Relaxed structures from a DFT study of the P vacancy at the In core of the perfect 60° dislocation in InP (F-43m)

They can include metastable forms and reference structures, such as a clean host or a free molecule. Learned potentials proposed many of the starting structures, and made any amorphous part.

The defect in the dipole's cell (In288P287, charge -1), relaxed in r2SCAN:
575
Lattice="19.6787 -20.5315 -0.9592 23.5939 20.5315 0.4259 0 0 16.707" pbc="T T T"
P 25.795 -0.434 -0.322
P 23.956 -3.826 -0.057
In 19.056 -2.975 -0.065
P 16.715 -3.885 0.037
In 26.369 -2.952 -0.046
P 21.723 -7.248 0.123
P 29.094 -7.175 0.141
In 24.128 -6.389 0.093
P 31.58 -3.55 0.089
P 21.504 -17.536 0.203
In 23.963 -16.659 0.198
P 24.135 -14.09 0.219
In 26.581 -13.253 0.228
P 26.645 -10.665 0.192
In 21.78 -9.81 0.196
In 29.079 -9.79 0.221
In 16.904 -6.426 0.203
In 31.518 -6.201 0.197
P 11.419 -0.635 0.233
In 16.771 -16.686 0.264
P 16.942 -14.13 0.325
In 19.337 -13.244 0.254
P 19.381 -10.685 0.255
In 14.604 -9.868 0.388
P 14.548 -7.334 0.401
In 12.063 -3.089 0.449
In 34.197 -2.871 0.392
P 12.225 -10.747 0.52
In 9.826 -6.624 0.634
P 42.122 -0.467 0.575
In 37.41 0.439 0.608
P 34.937 -0.394 0.679
In 33.083 3.974 0.679
P 7.412 -7.341 0.762
P 9.803 -4.134 0.794
P 37.962 2.958 0.764
In 5.354 -2.939 0.924
In 35.811 7.256 0.866
P 33.4 6.496 0.964
P 6.031 -0.451 1.134
In 1.302 0.462 1.099
In 31.018 10.672 1.102
In 8.564 0.382 1.158
P 9.21 2.897 1.191
In 28.707 7.291 1.188
P 28.634 9.828 1.217
In 11.796 3.608 1.282
P 11.774 6.256 1.26
P 26.333 6.411 1.336
In 14.19 7.213 1.33
P 14.208 9.83 1.264
In 16.646 10.676 1.333
In 23.89 10.686 1.32
P 23.952 13.244 1.346
P 16.725 13.259 1.328
In 26.349 14.138 1.297
In 26.529 3.864 1.431
P 19.122 6.388 1.398
In 21.529 7.246 1.392
P 21.49 9.809 1.353
In 19.172 14.094 1.367
P 19.397 16.656 1.424
P 26.543 16.691 1.388
In 21.854 17.544 1.431
P 14.925 -0.558 1.471
P 16.867 2.956 1.455
P 24.162 2.968 1.502
In 19.279 3.822 1.494
In 17.267 0.402 1.638
P 22.171 -0.457 1.733
P 29.456 -0.246 1.744
In 24.539 0.431 1.732
P 20.29 -3.847 2.042
In 22.673 -2.984 2.005
P 27.729 -3.73 2.073
In 15.501 -3.01 2.106
In 30.172 -2.749 2.107
In 31.19 1.624 2.077
P 25.397 -7.217 2.191
In 20.491 -6.399 2.203
In 27.82 -6.322 2.208
P 17.913 -17.575 2.335
In 20.335 -16.663 2.295
P 20.519 -14.103 2.336
In 22.937 -13.227 2.306
P 22.999 -10.658 2.285
P 30.279 -10.718 2.321
In 18.184 -9.824 2.345
In 25.421 -9.797 2.271
P 18.112 -7.276 2.291
P 32.73 -7.151 2.306
In 15.788 -13.237 2.418
P 15.802 -10.698 2.463
In 13.356 -6.494 2.502
In 35.202 -6.374 2.451
P 13.222 -3.971 2.513
P 35.382 -3.799 2.491
In 11.033 -9.937 2.625
In 37.897 -2.99 2.554
P 11.01 -7.424 2.702
P 38.53 -0.482 2.679
In 40.984 0.427 2.665
In 33.797 0.77 2.684
P 34.348 3.263 2.826
In 36.782 3.947 2.796
In 6.286 -6.451 2.868
In 8.773 -3.18 2.911
P 36.993 6.462 2.944
P 6.372 -3.914 2.993
In 32.236 7.312 3.076
P 2.437 -0.434 3.181
In 4.907 0.46 3.217
P 5.473 2.991 3.243
In 29.921 3.832 3.227
P 29.883 6.386 3.239
P 32.208 9.836 3.165
P 9.521 -0.736 3.278
In 7.986 3.796 3.275
P 8.104 6.383 3.28
In 10.57 7.191 3.335
In 27.459 10.7 3.31
In 13.006 10.756 3.336
In 13.561 0.255 3.437
P 13.142 2.84 3.394
P 15.455 6.37 3.435
In 25.128 7.268 3.42
P 17.864 9.809 3.427
P 25.074 9.821 3.401
In 20.287 10.663 3.442
P 27.486 13.243 3.37
In 22.782 14.108 3.442
In 15.56 3.781 3.511
P 22.744 6.391 3.484
In 17.881 7.232 3.477
P 20.365 13.229 3.452
P 23.007 16.665 3.51
In 25.429 17.581 3.487
P 20.536 2.969 3.6
P 27.571 3.007 3.592
In 22.926 3.836 3.576
P 18.548 -0.457 3.769
In 20.923 0.424 3.788
In 28.063 0.5 3.759
P 25.749 -0.481 3.855
P 23.939 -3.851 4.118
In 19.056 -2.975 4.11
In 26.351 -2.986 4.125
P 16.714 -3.882 4.213
P 21.714 -7.26 4.297
P 29.095 -7.171 4.312
In 24.12 -6.408 4.267
P 31.577 -3.536 4.262
P 21.504 -17.539 4.373
In 16.726 -16.688 4.401
In 23.963 -16.659 4.371
P 24.135 -14.09 4.393
In 26.581 -13.252 4.402
In 19.328 -13.25 4.426
P 19.374 -10.691 4.428
P 26.645 -10.664 4.366
In 21.774 -9.82 4.371
In 29.079 -9.787 4.392
In 16.907 -6.421 4.379
In 31.518 -6.192 4.364
P 11.42 -0.639 4.409
P 16.931 -14.134 4.494
In 14.617 -9.852 4.565
P 14.551 -7.322 4.578
In 12.063 -3.094 4.623
In 34.189 -2.834 4.555
P 12.239 -10.713 4.703
P 42.124 -0.469 4.741
P 34.864 -0.325 4.745
In 37.364 0.453 4.735
In 9.825 -6.629 4.808
P 7.411 -7.352 4.933
P 37.896 2.976 4.861
P 9.803 -4.138 4.968
In 5.355 -2.94 5.101
In 33.394 4.061 5.068
In 35.838 7.301 5.053
P 33.427 6.571 5.171
P 6.032 -0.451 5.31
In 8.565 0.383 5.335
In 1.303 0.458 5.27
In 28.686 7.28 5.324
In 31.016 10.658 5.268
P 9.213 2.898 5.368
P 31.039 3.242 5.431
P 11.776 6.257 5.437
P 14.21 9.83 5.439
P 28.629 9.822 5.375
In 11.8 3.609 5.46
P 26.31 6.421 5.518
In 14.193 7.212 5.507
P 21.491 9.807 5.53
In 16.649 10.675 5.509
In 23.891 10.684 5.494
P 23.954 13.242 5.523
P 16.727 13.259 5.499
In 19.175 14.093 5.542
In 26.35 14.138 5.469
P 14.926 -0.554 5.648
P 16.866 2.956 5.633
In 26.407 3.881 5.646
P 19.123 6.387 5.576
In 21.53 7.244 5.57
P 19.398 16.655 5.597
P 26.544 16.69 5.563
In 21.855 17.541 5.605
P 24.074 2.952 5.711
In 19.277 3.821 5.671
In 17.268 0.403 5.815
P 22.161 -0.468 5.913
P 29.305 -0.406 5.913
In 24.526 0.423 5.909
P 20.284 -3.853 6.219
In 22.667 -2.993 6.18
P 27.685 -3.799 6.25
In 15.503 -3.006 6.284
In 30.124 -2.864 6.294
In 31.381 0.904 6.281
In 25.412 -9.818 6.448
P 25.377 -7.244 6.368
In 20.489 -6.404 6.38
In 27.799 -6.373 6.387
P 17.891 -17.567 6.477
In 20.321 -16.666 6.455
P 20.513 -14.107 6.508
In 22.931 -13.236 6.481
P 22.989 -10.67 6.461
P 30.278 -10.716 6.494
In 18.186 -9.827 6.522
P 18.11 -7.279 6.467
P 32.73 -7.147 6.476
In 15.795 -13.24 6.597
P 15.805 -10.701 6.64
In 35.201 -6.366 6.615
P 35.384 -3.784 6.644
In 13.362 -6.483 6.681
P 13.224 -3.962 6.692
In 37.901 -2.978 6.722
In 11.048 -9.911 6.809
P 38.514 -0.463 6.809
In 40.976 0.433 6.82
P 11.016 -7.403 6.882
In 6.29 -6.454 7.04
In 34.021 0.669 6.975
In 36.925 3.915 7.013
In 8.776 -3.18 7.085
P 34.54 3.155 7.124
P 37.005 6.444 7.122
P 6.375 -3.916 7.168
In 32.254 7.371 7.279
P 32.219 9.886 7.35
P 2.437 -0.435 7.354
In 4.906 0.46 7.391
P 5.471 2.992 7.417
In 7.985 3.797 7.449
P 9.523 -0.735 7.454
In 29.879 4.089 7.491
P 8.103 6.384 7.455
P 29.853 6.589 7.461
In 10.569 7.192 7.51
In 27.459 10.7 7.475
In 13.006 10.758 7.509
P 27.488 13.244 7.542
In 13.564 0.259 7.614
P 13.147 2.843 7.573
P 15.459 6.371 7.614
In 25.121 7.281 7.608
P 17.868 9.808 7.604
P 25.072 9.829 7.582
In 20.291 10.661 7.621
P 20.367 13.228 7.628
In 22.785 14.106 7.62
P 27.623 3.016 7.728
In 15.569 3.783 7.694
P 22.74 6.393 7.669
In 17.885 7.231 7.657
P 23.007 16.664 7.686
In 25.43 17.578 7.663
P 20.508 2.962 7.793
In 22.884 3.838 7.786
P 18.544 -0.46 7.947
P 25.754 -0.473 8.033
In 20.918 0.419 7.967
In 28.071 0.501 7.971
P 23.936 -3.849 8.296
In 19.055 -2.977 8.287
In 26.347 -2.988 8.302
In 24.119 -6.409 8.445
P 16.713 -3.883 8.391
P 31.575 -3.563 8.444
P 21.494 -17.536 8.539
In 23.957 -16.662 8.543
P 26.642 -10.671 8.544
In 21.777 -9.819 8.549
P 21.713 -7.258 8.475
P 29.092 -7.188 8.492
In 31.518 -6.216 8.544
In 16.802 -16.683 8.596
P 24.131 -14.093 8.569
In 26.579 -13.259 8.579
In 19.34 -13.245 8.604
P 19.378 -10.688 8.606
In 29.078 -9.8 8.571
In 16.909 -6.421 8.556
P 11.421 -0.632 8.587
P 16.946 -14.128 8.674
In 14.622 -9.852 8.741
In 34.205 -2.893 8.74
P 14.553 -7.321 8.755
In 12.066 -3.085 8.803
P 12.245 -10.716 8.879
P 42.116 -0.46 8.904
In 37.472 0.435 8.939
In 9.828 -6.616 8.989
P 35.012 -0.424 9.005
P 7.414 -7.333 9.115
P 9.805 -4.127 9.149
P 38.001 2.956 9.081
In 33.451 4.058 9.246
In 35.855 7.298 9.228
In 5.355 -2.939 9.274
P 33.442 6.566 9.345
In 1.299 0.461 9.44
P 6.029 -0.45 9.485
In 8.563 0.383 9.51
P 9.21 2.898 9.543
P 31.096 3.201 9.508
In 31.022 10.68 9.457
In 11.796 3.609 9.635
P 11.775 6.258 9.612
In 28.653 7.375 9.562
P 14.209 9.831 9.613
P 28.618 9.894 9.576
In 26.354 14.132 9.648
P 26.313 6.422 9.699
In 14.191 7.214 9.682
P 21.495 9.809 9.712
In 16.647 10.679 9.68
In 23.896 10.685 9.682
P 23.955 13.244 9.703
P 16.724 13.265 9.667
In 19.172 14.099 9.714
P 26.545 16.686 9.74
P 14.928 -0.552 9.826
P 16.873 2.959 9.821
In 26.445 3.877 9.814
P 19.127 6.389 9.76
In 21.535 7.245 9.759
P 19.396 16.664 9.766
In 21.855 17.548 9.778
P 24.106 2.957 9.885
In 19.287 3.824 9.875
In 17.27 0.406 9.995
P 22.163 -0.465 10.091
P 29.32 -0.415 10.097
In 24.529 0.423 10.091
P 20.285 -3.851 10.396
P 27.682 -3.802 10.427
In 22.667 -2.99 10.359
In 31.425 0.861 10.395
P 25.376 -7.244 10.546
In 15.506 -3.004 10.462
In 30.124 -2.886 10.474
In 20.349 -16.663 10.643
P 22.991 -10.668 10.639
In 25.413 -9.818 10.626
P 18.112 -7.277 10.644
In 20.49 -6.401 10.558
In 27.799 -6.377 10.564
P 17.931 -17.571 10.679
P 20.52 -14.104 10.688
In 22.936 -13.234 10.66
P 30.277 -10.723 10.674
In 18.19 -9.825 10.7
P 32.729 -7.161 10.657
In 15.804 -13.238 10.776
P 15.81 -10.699 10.817
In 35.204 -6.392 10.799
P 35.393 -3.817 10.836
In 13.366 -6.482 10.858
P 13.227 -3.96 10.869
In 37.908 -2.993 10.905
In 11.052 -9.912 10.985
P 38.569 -0.488 11.021
In 41.014 0.431 11.012
P 11.019 -7.403 11.058
In 34.065 0.668 11.135
In 6.286 -6.44 11.22
In 36.966 3.917 11.191
P 6.372 -3.905 11.346
In 8.774 -3.174 11.265
P 34.585 3.148 11.293
P 37.014 6.445 11.3
P 2.428 -0.43 11.53
In 32.271 7.361 11.462
P 32.225 9.878 11.525
P 9.522 -0.73 11.632
In 4.901 0.46 11.567
P 5.464 2.991 11.593
In 7.98 3.794 11.626
In 29.926 4.062 11.597
P 8.101 6.381 11.633
P 29.873 6.569 11.621
P 13.14 2.843 11.749
In 10.567 7.187 11.688
In 13.005 10.748 11.688
In 27.455 10.714 11.692
P 27.486 13.255 11.734
In 13.562 0.259 11.79
P 15.455 6.373 11.79
In 17.88 7.238 11.833
In 25.138 7.267 11.802
P 17.863 9.815 11.778
P 25.077 9.821 11.768
In 20.286 10.669 11.796
P 20.362 13.237 11.803
In 22.782 14.114 11.796
In 25.429 17.582 11.838
P 27.665 3.012 11.895
In 15.559 3.785 11.87
P 22.755 6.391 11.854
P 23.004 16.672 11.862
P 20.568 2.978 11.984
In 22.969 3.838 11.997
P 18.553 -0.451 12.126
In 20.929 0.429 12.148
P 25.764 -0.47 12.208
In 28.087 0.496 12.157
P 23.938 -3.845 12.473
In 19.06 -2.97 12.466
In 26.35 -2.985 12.482
In 24.12 -6.405 12.623
P 16.718 -3.879 12.569
P 31.578 -3.567 12.621
P 21.503 -17.536 12.732
In 23.963 -16.661 12.727
P 24.134 -14.092 12.749
P 26.643 -10.67 12.722
In 21.777 -9.816 12.727
In 29.078 -9.8 12.749
P 21.714 -7.256 12.653
P 29.092 -7.187 12.67
In 16.912 -6.418 12.734
In 31.52 -6.219 12.724
In 16.807 -16.684 12.782
In 26.581 -13.258 12.758
In 19.341 -13.243 12.784
P 19.379 -10.686 12.785
P 11.42 -0.632 12.764
P 16.948 -14.129 12.855
In 14.624 -9.853 12.918
P 14.556 -7.321 12.932
In 34.209 -2.901 12.919
In 12.065 -3.085 12.979
P 12.248 -10.72 13.053
P 42.124 -0.462 13.105
In 37.481 0.432 13.12
In 9.829 -6.618 13.164
P 35.023 -0.436 13.172
P 7.413 -7.329 13.288
P 9.805 -4.128 13.324
P 38.008 2.953 13.272
In 33.474 4.02 13.406
In 35.845 7.29 13.403
In 5.353 -2.937 13.456
P 33.44 6.542 13.53
In 1.304 0.461 13.628
P 31.115 3.183 13.623
In 31.019 10.687 13.624
P 6.026 -0.448 13.663
In 8.56 0.383 13.688
P 9.206 2.898 13.721
In 11.793 3.608 13.813
P 11.773 6.256 13.791
In 28.702 7.308 13.76
P 14.208 9.829 13.794
P 28.637 9.844 13.761
In 26.348 14.144 13.833
P 19.123 6.392 13.931
P 26.345 6.407 13.887
In 14.189 7.213 13.86
In 21.531 7.251 13.93
P 21.489 9.814 13.885
In 16.646 10.675 13.862
In 23.89 10.689 13.856
P 23.951 13.248 13.878
P 16.725 13.258 13.855
In 19.172 14.096 13.896
P 26.541 16.695 13.92
P 14.928 -0.552 14.002
P 16.869 2.959 13.989
In 19.28 3.825 14.033
P 19.398 16.659 13.954
In 21.856 17.548 13.96
P 24.248 2.989 14.095
In 26.646 3.873 14.078
In 17.269 0.407 14.17
P 22.184 -0.446 14.268
P 29.312 -0.419 14.279
In 24.553 0.443 14.27
In 22.678 -2.975 14.538
In 31.438 0.838 14.492
P 20.295 -3.841 14.574
P 27.684 -3.798 14.605
In 15.506 -3.004 14.638
In 30.126 -2.88 14.648
P 25.377 -7.241 14.723
In 20.494 -6.394 14.736
In 27.798 -6.372 14.741
In 20.339 -16.664 14.828
In 22.936 -13.233 14.838
P 22.991 -10.667 14.817
In 25.413 -9.814 14.803
P 18.115 -7.274 14.823
P 32.729 -7.154 14.84
P 17.917 -17.57 14.874
P 20.519 -14.105 14.868
P 30.277 -10.718 14.853
In 18.188 -9.823 14.879
In 15.797 -13.239 14.954
P 15.807 -10.7 14.996
In 13.367 -6.48 15.034
In 35.203 -6.383 14.982
P 13.227 -3.959 15.045
P 35.39 -3.807 15.025
In 37.903 -2.987 15.087
In 11.058 -9.907 15.157
P 11.021 -7.4 15.234
P 38.54 -0.477 15.225
In 40.993 0.432 15.202
In 34.055 0.657 15.288
In 6.287 -6.449 15.399
In 8.774 -3.179 15.441
In 36.95 3.914 15.376
P 6.372 -3.913 15.524
P 34.578 3.128 15.474
P 37.009 6.44 15.475
In 32.256 7.407 15.628
P 2.435 -0.43 15.714
In 4.905 0.461 15.749
P 32.226 9.911 15.695
P 9.52 -0.734 15.808
P 5.47 2.992 15.775
In 7.983 3.796 15.806
P 8.102 6.383 15.812
P 29.921 6.462 15.812
P 13.141 2.841 15.925
In 10.568 7.191 15.866
P 25.075 9.824 15.935
In 27.461 10.702 15.856
In 13.005 10.753 15.867
P 27.486 13.245 15.906
In 13.561 0.257 15.967
In 15.559 3.783 16.043
In 30.439 3.952 16.021
P 15.454 6.371 15.966
P 22.75 6.393 16.018
In 17.879 7.234 16.008
In 25.135 7.272 15.965
P 17.863 9.811 15.958
In 20.285 10.666 15.973
P 20.363 13.232 15.982
In 22.78 14.111 15.974
P 23.005 16.669 16.042
In 25.427 17.584 16.02
P 20.544 2.971 16.135
In 22.933 3.837 16.121
P 27.983 3.077 16.167
P 18.55 -0.456 16.3
In 20.925 0.426 16.32
In 28.123 0.529 16.367
